[LC-ωPBE-D3(BJ)/SMD//B3LYP-D4] aqueous Al-N scission with HF2⁻ as the etching species (AlCl2(H2O)-NHAl(OH)2(H2O) cluster for AlN), 3 further explicit waters, etchant at 1 mol/L, a path on which the metal first binds the new group (remark: this method missed its lab check; includes the metal's uptake of water; the metal may hold too few waters; forms with a further bridge, which can be much lower, were left out): product-complex free energy at 25 °C, referenced to the free reactants = -96.7 kJ/mol
[ωB97M-V/SMD//B3LYP-D4] reaction of ZrF3-NH2 (a model cluster for the oxidized zirconium nitride surface) with H2O2 in water that breaks the Zr–N bond without O–O cleavage, 3 further explicit waters, etchant at 1 mol/L, a path on which the metal first binds the new group (remark: this method missed its lab check; includes the metal's uptake of water; the metal may hold too few waters): product-complex free energy at 25 °C, referenced to the free reactants = -166.3 kJ/mol
[r²SCAN-D4/SMD//B3LYP-D4] aqueous etch step in which HF plus H3O⁺ breaks the Si-O bond of Si(OH)3-OH, 3 further explicit waters, etchant at 1 mol/L, its parts already together, associative path (remark: this method missed its lab check): product-complex free energy at 25 °C, referenced to the free reactants = -8.2 kJ/mol
[ωB97M-V/C-PCM//B3LYP-D4] cleavage of the Sc–O bond of Sc(OH)2(H2O)–OSi(OH)3, a molecular model of scandium silicate, by HF together with H3O⁺ in water, 3 further explicit waters, etchant at 1 mol/L, its parts already together, a path on which the metal first binds the new group (remark: this method missed its lab check; includes the metal's uptake of water; the metal may hold too few waters; forms with a further bridge, which can be much lower, were left out): product-complex free energy at 25 °C, referenced to the free reactants = -145.8 kJ/mol
[ωB97M-V/C-PCM//B3LYP-D4] reaction of the F⁻ anion with SiH2(GeH3)–GeH3 (model compound for SiGe) that cleaves the Si–Ge linkage in water, 4 further explicit waters, etchant at 1 mol/L, associative path (remark: this method missed its lab check): product-complex free energy at 25 °C, referenced to the free reactants = -23.3 kJ/mol
[ωB97M-V/C-PCM//B3LYP-D4] Si nitride Si-N scission by HF (SiF3-NHSiH3 cluster, aqueous phase), 2 further explicit waters, etchant at 1 mol/L, associative path (remark: this method missed its lab check): product-complex free energy at 25 °C, referenced to the free reactants = -55.5 kJ/mol
[ωB97M-V/SMD//B3LYP-D4] aqueous Ti–N bond cleavage by HF and H3O⁺ in the Ti(OH)3-NH2 cluster model of an oxidized titanium nitride surface, 3 further explicit waters, etchant at 1 mol/L, its parts already together, a path on which the metal first binds the new group (remark: this method missed its lab check; includes the metal's uptake of water; the metal may hold too few waters): product-complex free energy at 25 °C, referenced to the free reactants = -106.1 kJ/mol
[PBE0-D3(BJ)/SMD//B3LYP-D4] aqueous W-O scission with HF2⁻ as the etching species (WO2(OH)-OWO2OH cluster for WO3), 6 further explicit waters, etchant at 1 mol/L, a path on which the metal first binds the new group (remark: this method missed its lab check; includes the metal's uptake of water; the metal may hold too few waters; forms with a further bridge, which can be much lower, were left out): product-complex free energy at 25 °C, referenced to the free reactants = -56.1 kJ/mol